[r2SCAN] HfZr2N4 (Pnma): volumetric mass density = 8.25 g/cc, ΔE vs. competing phases = 78 meV/atom, atomization energy per atom = 7.02 eV per atom
[optB88-vdW] stibnite-type Bi2S3: volumetric mass density = 6.67 g/cc, ΔE vs. competing phases = -65 meV/atom [experimental value: density = 6.78 g/cm³ (bismuthinite)]
[r2SCAN] triclinic Ga2BaSiSe6 (P1, no. 1): volumetric mass density = 4.80 g/cc, ΔE vs. competing phases = 2 meV/atom, atomization energy per atom = 3.81 eV per atom [experimental value: Ga2BaSiSe6 (trigonal, R3): density = 4.984 g/cm³ (calculated from X-ray cell)]
[r2SCAN] tetragonal Ga4GeSb2Te (I-42m, no. 121): volumetric mass density = 5.42 g/cc, ΔE vs. competing phases = 5 meV/atom
[r2SCAN+U] Fe13Ti7O30 (P1): volumetric mass density = 4.90 g/cc, ΔE vs. competing phases = 28 meV/atom
[r2SCAN+rVV10] Mg2HgSe3 (Cc): volumetric mass density = 4.99 g/cc, ΔE vs. competing phases = 33 meV/atom, atomization energy per atom = 3.11 eV per atom
[r2SCAN] monoclinic W2Pr2C3 (C2/m, no. 12): volumetric mass density = 10.05 g/cc, ΔE vs. competing phases = -9 meV/atom, density of states at the Fermi level = 0.28 per eV per atom
[r2SCAN] CaTa2Al4 (I4/mmm): volumetric mass density = 6.48 g/cc, ΔE vs. competing phases = 69 meV/atom, atomization energy per atom = 4.89 eV per atom, density of states at the Fermi level = 0.54 per eV per atom
[r2SCAN] tetragonal RuMnSr2O6 (I4/m, no. 87): volumetric mass density = 5.99 g/cc, ΔE vs. competing phases = 11 meV/atom, atomization energy per atom = 5.35 eV per atom, density of states at the Fermi level = 0.08 per eV per atom
[r2SCAN] rhombohedral CoFe6Si (R-3m, no. 166): volumetric mass density = 7.66 g/cc, ΔE vs. competing phases = 15 meV/atom, atomization energy per atom = 4.84 eV per atom, density of states at the Fermi level = 0.57 per eV per atom
[r2SCAN] half-Heusler NiMnSb (F-43m, no. 216): volumetric mass density = 7.64 g/cc, ΔE vs. competing phases = -119 meV/atom, atomization energy per atom = 3.84 eV per atom, density of states at the Fermi level = 0.29 per eV per atom [experimental value: density = 7530 kg/m³ (C1_b half-Heusler)]
[r2SCAN] orthorhombic AlCo3Mn2 (Cmmm, no. 65): volumetric mass density = 7.62 g/cc, ΔE vs. competing phases = 36 meV/atom, atomization energy per atom = 4.31 eV per atom, density of states at the Fermi level = 0.37 per eV per atom
[r2SCAN+rVV10] Ca2Sb2O7 (Imma): volumetric mass density = 5.21 g/cc, ΔE vs. competing phases = -88 meV/atom, atomization energy per atom = 5.15 eV per atom
[PBEsol] monoclinic Pt2Pd5 (C2/m, no. 12): volumetric mass density = 14.93 g/cc, ΔE vs. competing phases = 8 meV/atom, density of states at the Fermi level = 2.08 per eV per atom
[r2SCAN] monoclinic HgCu2GeSe2S2 (C2, no. 5): volumetric mass density = 6.01 g/cc, ΔE vs. competing phases = 19 meV/atom, atomization energy per atom = 3.22 eV per atom
[r2SCAN] tetragonal Pd4SrP2 (P42/mnm, no. 136): volumetric mass density = 8.14 g/cc, ΔE vs. competing phases = 47 meV/atom, atomization energy per atom = 4.33 eV per atom, density of states at the Fermi level = 0.51 per eV per atom
[r2SCAN] rhombohedral GaIn3O6 (R-3, no. 148): volumetric mass density = 6.94 g/cc, ΔE vs. competing phases = 20 meV/atom, atomization energy per atom = 4.60 eV per atom
[r2SCAN+rVV10] smithsonite (ZnCO3): volumetric mass density = 4.51 g/cc, ΔE vs. competing phases = -127 meV/atom, atomization energy per atom = 5.21 eV per atom [experimental value: density = 4.44 g/cm³ (trigonal, 298 K)]
[r2SCAN+rVV10] orthorhombic HfAgRbSe3 (Cmcm, no. 63): volumetric mass density = 6.50 g/cc, ΔE vs. competing phases = 48 meV/atom, atomization energy per atom = 4.33 eV per atom
[r2SCAN] monoclinic Cr3S4: volumetric mass density = 4.03 g/cc, ΔE vs. competing phases = -11 meV/atom, atomization energy per atom = 4.20 eV per atom, density of states at the Fermi level = 0.19 per eV per atom [experimental value: density = 4.16 g/cm³]
[r2SCAN] orthorhombic CuRhNd (Pnma, no. 62): volumetric mass density = 9.05 g/cc, ΔE vs. competing phases = 57 meV/atom, density of states at the Fermi level = 0.45 per eV per atom
[r2SCAN] C49 ZrSi2: volumetric mass density = 4.87 g/cc, ΔE vs. competing phases = -4 meV/atom, atomization energy per atom = 5.67 eV per atom, density of states at the Fermi level = 0.21 per eV per atom [experimental value: density = 4880 kg/m³, or 4.88 g/cm³ (orthorhombic)]
[r2SCAN] Sr8Sb10O27 (R-3): volumetric mass density = 5.94 g/cc, ΔE vs. competing phases = 268 meV/atom, atomization energy per atom = 4.55 eV per atom
[r2SCAN+rVV10] orthorhombic MoYN3 (Pna21, no. 33): volumetric mass density = 6.25 g/cc, ΔE vs. competing phases = 14 meV/atom, atomization energy per atom = 6.09 eV per atom